First-principles data

rVV10 predicts that GaBr₂I in #12 (external pressure of 1 GPa) has an average volume per atom of 34 Å³/atom.

HSE06 predicts that Hf2GaN in P63/mmc has an average volume per atom of 15 Å³/atom.

EAM (force field) predicts that AlTa₈ in #139 has an elastic constant C44 of 74.37 GPa and a VRH Poisson's ratio of 0.338.

HSE06 gives Sc₂Se₃ in #62 (ε_biax = +3% in the (001) plane) an average volume per atom of 22 Å³/atom.